Simulation summary

* calcium hydride iodide, ultrathin sheet: PBE0@PBE VBM depth below vacuum 7.47 eV
* ordered MoS$_{0.5}$Se$_{1.5}$, ultrathin sheet, +0.8% uniaxial strain along a shortest lattice vector: PBEsol (remark: doubtful) VBM depth below vacuum 5.34 eV
* ordered Cd$_{0.5}$Zn$_{0.5}$F$_2$, ultrathin sheet, +3.6% uniaxial strain along a shortest lattice vector, other dimensions held: PBE+SOC VBM depth below vacuum 8.58 eV
* tungsten(IV) sulfide, ultrathin sheet, +1% biaxial strain in its plane: PBEsol VBM depth below vacuum 5.78 eV